Computed values

WN$_{2}$ (P6$_{3}$/mmc) by r2SCAN meta-GGA -> formation energy -0.36 eV per atom
NaMgPO$_{4}$·H$_{2}$O (Pmn2$_{1}$) by r2SCAN meta-GGA -> formation energy -2.19 eV per atom